DFT results

compound	symmetry	functional	energy of formation [eV/atom]
K5In4Br9	I4/mmm	r2SCAN+rVV10	-1.4